First-principles data

| formula | case | theory | remark | silicon segregation energy ΔE_seg (zero at the film center, negative = more stable) [eV per Si] |
|---|---|---|---|---|
| a free-standing (-111) film of 6 cation layers cut from monoclinic (P21/c) ZrO2 | with 2 H2O taken up on each face, doped with 1 Si for Zr per 44 Å² cell, dopants in the outermost cation layer | r2SCAN+rVV10 | this method missed its lab check; includes a lasting rearrangement of the host | -1.335 |